First-principles data

crystal & symmetry & system & method & result \\
\hline
AlSH & P1 & - & r²SCAN+D3(BJ) & length of lattice vector a 3.556 angstrom; lattice parameter b 3.556 angstrom; crystal density 1.753 g/cm³; average nearest-neighbour interatomic distance 1.784 angstrom; mean interatomic distance between sulfur and its 3 nearest neighbouring atoms 2.305 angstrom \\
LiScRhP & F$\bar{4}$3m & - & DFT-HSE06 & computed minimum direct energy gap 1.446 eV; m$_h$* (harmonic average over directions) 0.276 m₀ \\
TaW$_5$ & Cmmm & - & DFT-HSE06 & ΔE$_f$ -0.08 eV atom⁻¹ \\
Sr$_2$SnO$_4$ & Pbam & - & DFT-HSE06 & ΔE$_f$ -2.40 eV atom⁻¹ \\
Li3BaSr2P3 & R32 & - & DFT-PBEsol & conduction-band effective mass 0.17 m₀ \\
CaMg$_2$Ni$_2$ & I4/mmm & - & DFT-HSE06 & computed electronic band gap 0.00 eV \\
MgZn3Sn4As8 & P1 & - & PET-OMat-S (machine-learned potential) & ΔE$_f$ -0.21 eV atom⁻¹ \\
ordered Sc$_2$Si$_{1.5}$Ge$_{0.5}$O$_7$ & Pm & - & DFT-HSE06 & computed electronic band gap 6.47 eV \\
LaInO$_3$ & P6$_3$/mmc & at 16 GPa & PBEsol0 & computed minimum direct energy gap 5.053 eV \\
Cs$_2$PbBr$_2$At$_2$ & I4/mmm & at 1.5 GPa & DFT-r2SCAN & atomic volume 45.4 Å³ per atom \\
FeCuN & P4/nmm & at 8 GPa & DFT-HSE06 & atomic volume 10.3 Å³ per atom \\
Fr$_5$HCl$_4$ & I4/m & - & DFT-r2SCAN & atomic volume 44.0 Å³ per atom \\